Cu in Fm-3m, adsorbed atomic Br on the (100) surface, unreconstructed, with the step along [011], on the vicinal (9 -1 1) surface with terraces 11.4 Å wide, one Br per 7.6 Å of step, with Br at the step, bonded to 2 Cu of the step's edge / GGA-PBEsol (remark: converged only to about 0.04 eV) / work function minus that of the bare surface: 0.35 eV
metallic rhodium in Fm-3m, cubic, aluminum as a solute on the (111) face, unreconstructed, with the B step (close-packed, with a triangular microfacet), on the vicinal (332) surface with terraces 12.3 Å wide, one Al per 8.0 Å of step, with Al as an adatom on the terrace, in an hcp hollow / GGA-PBEsol (remark: converged only to about 0.04 eV) / work function minus that of the bare surface: -0.25 eV
molybdenum in Im-3m, cubic, zinc as a solute on the (110) face, unreconstructed, with the step along [1-11], on the vicinal (5 4 -1) surface with terraces 11.5 Å wide, one Zn per 8.1 Å of step, with Zn in place of a top-layer Mo atom in the terrace's middle / GGA-PBEsol (remark: converged only to about 0.04 eV) / work function minus that of the bare surface: 0.00 eV
aluminum in Fm-3m, cubic, silicon as a solute on the (111) face, unreconstructed, with the B step (close-packed, with a triangular microfacet), on the vicinal (332) surface with terraces 13.1 Å wide, one Si per 8.5 Å of step, with Si in place of a top-layer Al atom at the step's foot / GGA-PBEsol (remark: converged only to about 0.04 eV) / work function minus that of the bare surface: 0.02 eV
iridium in Fm-3m, cubic, manganese as a solute on the (111) face, unreconstructed, with the B step (close-packed, with a triangular microfacet), on the vicinal (332) surface with terraces 12.5 Å wide, one Mn per 8.1 Å of step, with Mn in place of a step-edge Ir atom / GGA-PBEsol (remark: converged only to about 0.04 eV) / work function minus that of the bare surface: -0.12 eV